| formula | space group | case | functional | arithmetic mean of the Voigt and Reuss shear moduli [GPa] | Hill-averaged Young's modulus [GPa] | maximum zone-centre vibrational frequency of the computational cell [cm⁻¹] | Poisson's ratio (Hill) | longitudinal acoustic velocity (polycrystalline average) [km/s] | polycrystalline shear wave velocity [km/s] |
|---|---|---|---|---|---|---|---|---|---|
| Ta6RhSb | Pm-3, #200 | superlattice with 1/1 periodicity | MACE-MPA-0 (machine-learned potential) | 81.73 | 222.6 | 169.8 | 0.362 | 4.957 | 2.307 |